Computed values

DD-r²SCANH gives Ba2HFI2 [P-4m2] (uniaxial strain ε = -0.8% along [110]) a calculated E$_{g}$ of 5.6 eV.
PBEsol predicts that Nb3V3C5N [P4/mmm] has a calculated E$_{g}$ of 0.0 eV.